Simulation summary

LAK on r²SCAN geometries gives a Ga atom (bonded to 4 O; 3.58 Å from the defect) at an O vacancy with one H 4.3 Å away (charge +1; as H on metal; the missing O was bonded to 1 In and 2 Ga; the metals nearest to the vacant site are Ga at 1.9 Å, In at 2.0 Å, Ga at 2.3 Å, In at 2.9 Å and Ga at 3.5 Å) in amorphous In-Ga oxide (In:Ga = 1:2) (remark: such values missed their lab check; a learned potential made the glass) a C_Q (e²qQ/h) of ⁷¹Ga of -20.0 MHz.

LAK on r²SCAN geometries predicts that a Ga atom (bonded to 4 O at 1.81 to 1.87 Å) in amorphous Ga-Zn mixed oxide with a molar Ga-to-Zn ratio of 1:1 (non-defective cell, melt-quench realization 5) (remark: such values missed their lab check; a learned potential made the glass) has a C_Q (e²qQ/h) of ⁷¹Ga of 15.8 MHz.

DFT-r2SCAN predicts that a Ga atom (bonded to 5 O; 3.12 Å from the defect) at an O vacancy (charge 0; the missing O was bonded to 3 Ga; nearest metals Ga at 1.6 Å, Ga at 1.6 Å, Ga at 2.7 Å, Ga at 3.1 Å and Ga at 3.6 Å) in glassy Ga2O3 (remark: such values missed their lab check; a learned potential made the glass; the sign means little, as η is near 1) has a C_Q (e²qQ/h) of ⁷¹Ga of 11.2 MHz and a quadrupolar asymmetry parameter ηQ of 0.92.

r²SCAN with semicore states gives a Ga atom (bonded to 4 O at 1.82 to 1.88 Å) (the higher in coupling of 2 such) in amorphous phase of InGaZnO4 (3 K/ps quench) (non-defective cell, melt-quench realization 6) (remark: such values missed their lab check; a learned potential made the glass) a C_Q (e²qQ/h) of ⁷¹Ga of 24.8 MHz.

DFT-r2SCAN predicts that a Ga atom (bonded to 5 O; 2.66 Å from the defect) at an O vacancy holding two H (charge +2; as one H on metal and a hydroxyl; the missing O was bonded to 2 In and 2 Ga; nearest metals Ga at 1.7 Å, In at 2.3 Å, In at 2.4 Å, Ga at 2.6 Å and In at 3.5 Å) in amorphous In-Ga-Zn oxide (In:Ga:Zn = 3:2:1) (remark: such values missed their lab check; a learned potential made the glass) has a C_Q (e²qQ/h) of ⁷¹Ga of -18.3 MHz and a quadrupolar asymmetry parameter ηQ of 0.43.

HSE06 on r²SCAN geometries gives a Ga atom (bonded to 4 O; 3.27 Å from the defect) at interstitial H (charge +1; as a hydroxyl; nearest metals Zn at 2.3 Å, Ga at 2.4 Å, Zn at 2.5 Å, Ga at 2.6 Å and Zn at 3.1 Å) in amorphous In-Ga-Zn oxide (In:Ga:Zn = 1:1:4) (remark: such values missed their lab check; a learned potential made the glass; includes a lasting rearrangement of the glass) a C_Q (e²qQ/h) of ⁷¹Ga of -30.4 MHz.

r²SCAN with semicore states gives a Ga atom (bonded to 4 O at 1.83 to 1.88 Å) in amorphous Ga-Zn mixed oxide with a molar Ga-to-Zn ratio of 5:1 (non-defective cell, melt-quench realization 3) (remark: such values missed their lab check; a learned potential made the glass) a C_Q (e²qQ/h) of ⁷¹Ga of 12.7 MHz.

DFT-r2SCAN predicts that a Ga atom (bonded to 6 O; to 5 O without the defect; 2.44 Å from the defect) at interstitial H (charge -1; as a hydroxyl; nearest metals Zn at 2.4 Å, Ga at 2.4 Å, In at 2.7 Å, Zn at 2.8 Å and Zn at 2.8 Å) in amorphous multicomponent oxide with In, Ga and Zn cations in a mole ratio of 1:3:2 (remark: such values missed their lab check; a learned potential made the glass; metals trap two of the electrons, and in HSE06 such forms are almost never as stable as charge +1; the sign means little, as η is near 1) has a C_Q (e²qQ/h) of ⁷¹Ga of 15.3 MHz and a quadrupolar asymmetry parameter ηQ of 0.93.

LAK on r²SCAN geometries gives a Ga atom (bonded to 5 O; to 4 O without the defect; 2.46 Å from the defect) at interstitial H (charge -1; as a hydroxyl; nearest metals Ga at 2.5 Å, Zn at 2.7 Å, Ga at 2.8 Å, Zn at 2.9 Å and In at 2.9 Å) in amorphous multicomponent oxide with In, Ga and Zn cations in a mole ratio of 1:3:6 (remark: such values missed their lab check; a learned potential made the glass; metals trap two of the electrons, and in HSE06 such forms are almost never as stable as charge +1; includes a lasting rearrangement of the glass) a C_Q (e²qQ/h) of ⁷¹Ga of -11.6 MHz.

LAK on r²SCAN geometries predicts that a Ga atom (bonded to 4 O at 1.84 to 1.88 Å) in amorphous In-Ga mixed oxide with a molar In-to-Ga ratio of 3:1 (non-defective cell, melt-quench realization 6) (remark: such values missed their lab check; a learned potential made the glass) has a C_Q (e²qQ/h) of ⁷¹Ga of -13.9 MHz.

LAK on r²SCAN geometries predicts that a Ga atom (bonded to 4 O at 1.79 to 1.89 Å) in amorphous multicomponent oxide with In, Ga and Zn cations in a mole ratio of 1:4:1 (non-defective cell, melt-quench realization 5) (remark: such values missed their lab check; a learned potential made the glass) has a C_Q (e²qQ/h) of ⁷¹Ga of 15.6 MHz.

LAK on r²SCAN geometries gives a Ga atom (neighbours O at 1.80, 1.83 and 1.86 Å; H at 1.59 Å; nearest metal Ga at 3.03 Å; 1.59 Å from the defect) at an O vacancy holding two H (charge 0; as two H on metals; the missing O was bonded to 2 Ga and 1 Zn; nearest metals Ga at 1.6 Å, Ga at 2.1 Å, Zn at 2.1 Å, Ga at 3.2 Å and In at 3.5 Å) in amorphous multicomponent oxide with In, Ga and Zn cations in a mole ratio of 10:1:1 (remark: such values missed their lab check; a learned potential made the glass; includes a lasting rearrangement of the glass) a C_Q (e²qQ/h) of ⁷¹Ga of 9.3 MHz and a quadrupolar asymmetry parameter ηQ of 0.84.

LAK on r²SCAN geometries gives a Ga atom (bonded to 5 O at 1.86 to 2.10 Å) in amorphous Ga-Zn mixed oxide with a molar Ga-to-Zn ratio of 2:1 (non-defective cell, melt-quench realization 3) (remark: such values missed their lab check; a learned potential made the glass) a C_Q (e²qQ/h) of ⁷¹Ga of 17.8 MHz.

DFT-r2SCAN predicts that a Ga atom (bonded to 4 O; 2.57 Å from the defect) at interstitial H (charge -1; as H on metal; nearest metals Ga at 1.5 Å, Ga at 2.6 Å, Ga at 2.9 Å, In at 2.9 Å and Ga at 3.0 Å) in amorphous In-Ga mixed oxide with a molar In-to-Ga ratio of 1:1 (remark: such values missed their lab check; a learned potential made the glass; usually not the lowest form at this charge; includes a lasting rearrangement of the glass) has a C_Q (e²qQ/h) of ⁷¹Ga of 35.1 MHz and a quadrupolar asymmetry parameter ηQ of 0.21.

r²SCAN with semicore states gives a Ga atom (bonded to 5 O at 1.84 to 1.92 Å) in amorphous In-Ga oxide (In:Ga = 1:5) (defect-free, quenched sample 7) (remark: such values missed their lab check; a learned potential made the glass) a C_Q (e²qQ/h) of ⁷¹Ga of 17.9 MHz.

HSE06 on r²SCAN geometries gives a Ga atom (neighbours O at 1.87, 1.92, 1.96 and 2.02 Å; H at 1.73 Å; nearest metal In at 3.03 Å; 1.73 Å from the defect) at interstitial H (charge -1; as H on metal; nearest metals Ga at 1.7 Å, In at 1.9 Å, In at 2.3 Å, Zn at 3.2 Å and Ga at 3.5 Å) in amorphous In-Ga-Zn oxide (In:Ga:Zn = 3:1:2) (remark: such values missed their lab check; a learned potential made the glass; usually not the lowest form at this charge) a C_Q (e²qQ/h) of ⁷¹Ga of 12.9 MHz and a quadrupolar asymmetry parameter ηQ of 0.71.

LAK on r²SCAN geometries gives a Ga atom (bonded to 5 O at 1.88 to 2.01 Å) in amorphous Ga-Zn mixed oxide with a molar Ga-to-Zn ratio of 1:2 (non-defective cell, melt-quench realization 3) (remark: such values missed their lab check; a learned potential made the glass) a C_Q (e²qQ/h) of ⁷¹Ga of 5.5 MHz.

HSE06 on r²SCAN geometries predicts that a Ga atom (bonded to 4 O; 3.32 Å from the defect) at an O vacancy holding one H (charge +1; as H on metal; the missing O was bonded to 4 In; nearest metals In at 2.1 Å, In at 2.1 Å, In at 2.4 Å, In at 2.5 Å and Ga at 3.4 Å) in amorphous In-Ga mixed oxide with a molar In-to-Ga ratio of 2:1 (remark: such values missed their lab check; a learned potential made the glass) has a C_Q (e²qQ/h) of ⁷¹Ga of 24.7 MHz.

LAK on r²SCAN geometries gives a Ga atom (bonded to 5 O at 1.89 to 2.11 Å) in amorphous multicomponent oxide with In, Ga and Zn cations in a mole ratio of 1:2:1 (non-defective cell, melt-quench realization 8) (remark: such values missed their lab check; a learned potential made the glass) a C_Q (e²qQ/h) of ⁷¹Ga of -19.2 MHz.

r²SCAN with semicore states gives a Ga atom (bonded to 5 O at 1.82 to 2.08 Å) in amorphous multicomponent oxide with In, Ga and Zn cations in a mole ratio of 2:3:1 (non-defective cell, melt-quench realization 5) (remark: such values missed their lab check; a learned potential made the glass) a C_Q (e²qQ/h) of ⁷¹Ga of 20.0 MHz.

LAK on r²SCAN geometries gives a Ga atom (bonded to 4 O at 1.81 to 1.92 Å) in amorphous multicomponent oxide with In, Ga and Zn cations in a mole ratio of 2:1:2 (non-defective cell, melt-quench realization 5) (remark: such values missed their lab check; a learned potential made the glass; the sign means little, as η is near 1) a C_Q (e²qQ/h) of ⁷¹Ga of 19.2 MHz.